SevenNet-0 (machine-learned potential) run on SrNb2O6 (C2/m) finished: B0 = 77 GPa
GGA-PBEsol run on AgPbP (R3m) finished: B0 = 41 GPa
MACE-MPA-0 (machine-learned potential) run on Sc2ZnAl3 (Pmm2) finished: B0 = 77 GPa
PET-OMat-S (machine-learned potential) run on Mn3BiI3 (Pm) (remark: not the ground state) finished: B0 = 14 GPa
SevenNet-l3i5 (machine-learned potential) run on Er2ScInO (P4/mmm) finished: B0 = 107 GPa
GGA-PBEsol run on Ag5In (P-6m2) finished: B0 = 101 GPa
PET-OMat-S (machine-learned potential) run on HfPd6Zn (P4/mmm) finished: B0 = 155 GPa
MACE-MPA-0 (machine-learned potential) run on Ti5Ru3 (P4/mmm) finished: B0 = 189 GPa
PET-OMAD-S (machine-learned potential) run on CuAgCdSnSSe3 (P1) finished: B0 = 57 GPa
MACE-MPA-0 (machine-learned potential) run on Nd3SrN (Pm-3m) finished: B0 = 48 GPa
PBEsol+D3(BJ) run on LiLa2CuO2Se2 (P-4m2) finished: B0 = 87 GPa
PET-OMAD-S (machine-learned potential) run on CaNi2P2 (I4/mmm) finished: B0 = 124 GPa
GGA-PBEsol run on Au2In2B (Immm) finished: B0 = 65 GPa
GGA-PBEsol run on Ag2InGaBr4I4 (P1) finished: B0 = 6 GPa
PET-MAD-S 1.6 (machine-learned potential) run on ScHfTi2P2 (I4mm) finished: B0 = 131 GPa
GGA-PBEsol run on Pb3S2BrCl (Cm) finished: B0 = 19 GPa
PET-OMat-S (machine-learned potential) run on K3Pr2YS6 (C2/m) finished: B0 = 40 GPa
LDA+U run on MgZnCd2Te4 (Pm) finished: B0 = 45 GPa
PET-OMAD-S (machine-learned potential) run on Al5N2As2Sb (R3m) finished: B0 = 78 GPa
r²SCAN run on CsScO2 (P6_3/mmc) finished: B0 = 102 GPa
GGA-PBEsol run on Ta2PdRu5Si4 (I4/mmm) finished: B0 = 257 GPa
PET-OMAD-S (machine-learned potential) run on chalcopyrite magnesium silicon phosphide finished: B0 = 74 GPa
GGA-PBEsol run on Nb2MoZn (P4/mmm) finished: B0 = 190 GPa
GGA-PBEsol run on Cd2Hg3Zn3S8 (P3m1) finished: B0 = 65 GPa
GGA-PBEsol run on LiHg2GaTe4 (I-42m) finished: B0 = 34 GPa
GGA-PBEsol run on V2WGe2Si4 (C222) finished: B0 = 188 GPa
PET-MAD-S 1.6 (machine-learned potential) run on CdPtSn (F-43m) finished: B0 = 98 GPa
Stillinger-Weber (force field) run on Zn7SeTe6 (R3m) finished: B0 = 57 GPa
LDA run on Pb4SeS2Te (Cmmm) finished: B0 = 59 GPa
PET-MAD-S 1.6+D3(BJ) (machine-learned potential) run on MgBe2F6 (P-31m) finished: B0 = 133 GPa
PET-OMat-S (machine-learned potential) run on Ba2TiGeO6 (Fm-3m) finished: B0 = 157 GPa
GGA-PBEsol run on MgSbS2Br (C2/m) finished: B0 = 40 GPa